Simulation summary

orthorhombic Lu2LaIn5Ga4 (Pmm2, No. 25), La_In[0] (site 5 of 5), 24 atoms per supercell | PBEsol | density of states within about 0.4 eV of the Fermi level 0.473 states/eV per atom
NbSSe, P_Se in a sheet, P doping level: 14.3% | r2SCAN+rVV10 (remark: doubtful: the cells may differ in a second way, such as a distortion that only some of them made, so their differences needn't come from the stated change) | density of states within about 0.4 eV of the Fermi level 0.558 states/eV per atom
tetragonal Zn4ZrSb2As2 (P4/mmm, No. 123), S_As (4-fold site), S doping level: 12.5% | LDA | density of states within about 0.4 eV of the Fermi level 0.311 states/eV per atom
orthorhombic AgCu2Sn (Pmm2, No. 25), Zn_Sn (site 2 of 2), Zn doping level: 25% | PBEsol | density of states within about 0.4 eV of the Fermi level 0.283 states/eV per atom
tetragonal Cu2Mn2AsSb (P4mm, No. 99) | PBEsol (remark: not the ground state) | density of states within about 0.4 eV of the Fermi level 0.616 states/eV per atom | spin polarisation near the Fermi level -35.17 % | largest spin moment on one atom 3.530 μB
cubic NbMoCo4 (F-43m, No. 216) | PBE | density of states within about 0.4 eV of the Fermi level 1.655 states/eV per atom
hexagonal TaNbCo3Cu3 (P-6m2, No. 187) | r²SCAN | density of states within about 0.4 eV of the Fermi level 0.706 states/eV per atom
tetragonal YAlIn2 (P4/mmm, No. 123) | optB88-vdW | density of states within about 0.4 eV of the Fermi level 0.419 states/eV per atom
tetragonal Sr2TiNbO6 (I4/m, No. 87), La_Sr, substitution level 1/6 | PBEsol | density of states within about 0.4 eV of the Fermi level 0.248 states/eV per atom
monoclinic NiPdGeSi (Pm, No. 6) | RPBE | density of states within about 0.4 eV of the Fermi level 0.337 states/eV per atom | energy of mixing from Ni2GeSi and Pd2GeSi in the Pmc21 structure 42.83 meV/atom
MgYTl (P-62m), Al substituting for Mg, 16.7% Al | SCAN | density of states within about 0.4 eV of the Fermi level 0.358 states/eV per atom
monoclinic PtNiAl3 (Cm, No. 8), Si_Al (next to 6 Al, 2 Ni and 3 Pt), -0.5% (11-20) epitaxial strain, dopant fraction 1/18 | PBE | density of states within about 0.4 eV of the Fermi level 0.228 states/eV per atom
tetragonal Ba2NbTiO6 (P4/mmm, No. 123), O_i[0], 30 atoms per supercell | PBEsol+U (remark: doubtful) | density of states within about 0.4 eV of the Fermi level 0.101 states/eV per atom
HfZr2N3 (P-3m1), Nb substituting for Zr (site 1 of 2), 25% Nb | PBEsol | density of states within about 0.4 eV of the Fermi level 0.293 states/eV per atom
orthorhombic Ni6CuInAu4 (Pmm2, No. 25) | r²SCAN | density of states within about 0.4 eV of the Fermi level 0.809 states/eV per atom
ScNi2Si2 (I4/mmm), Co substituting for Ni, 25% Co | PBE | density of states within about 0.4 eV of the Fermi level 0.652 states/eV per atom | spin polarisation near the Fermi level 0.33 % | net spin moment of the cell 0.910 μB | largest spin moment on one atom 0.534 μB
orthorhombic IrMoO5 (Amm2, No. 38), Va_Ir[0], biaxially strained by +1.2% in the (001) plane (ordered-cell indices), supercell of 28 atoms | PBE | density of states within about 0.4 eV of the Fermi level 0.267 states/eV per atom
rhombohedral RbCd4As3 (R-3m, No. 166) | PBE | density of states within about 0.4 eV of the Fermi level 0.064 states/eV per atom
orthorhombic NiGe (Pnma), Fe substituting for Ni, 6.25% Fe | PBEsol | density of states within about 0.4 eV of the Fermi level 0.334 states/eV per atom
rhombohedral Co3Ni2Si10 (R-3m, No. 166) | r2SCAN+rVV10 | density of states within about 0.4 eV of the Fermi level 0.211 states/eV per atom
1T-platinum diselenide | LDA (remark: doubtful: the average over energy may be far from the value at the Fermi level itself, and can even change the other way) | density of states within about 0.4 eV of the Fermi level 0.272 states/eV per atom
orthorhombic ZrMoS4 (Pmmn, No. 59), Hf_Zr, substitution level 1/4 | PBE+D3(BJ) | density of states within about 0.4 eV of the Fermi level 0.555 states/eV per atom
rhombohedral ZrTaC2 (R-3m, No. 166), Zr_Ta[0], 28 atoms per supercell | PBEsol | density of states within about 0.4 eV of the Fermi level 0.267 states/eV per atom
In4SbAs3 (I-42m) | PBEsol | density of states within about 0.4 eV of the Fermi level 0.407 states/eV per atom